Calculated properties

rVV10 gives SrCa2Ni3Si6 (C2/m) (remark: doubtful: it includes the strain energy of another functional's geometry) an energy of mixing from SrNiSi2 and CaNiSi2 in the R-3m structure of 5.668 meV/atom.
MACE-MPA-0 (machine-learned potential) predicts that K3NaH2O2Cl2 (Pm, No. 6) has a transverse speed of sound in a polycrystal of 1.939 km/s and an elastic Debye temperature of 235.2 K.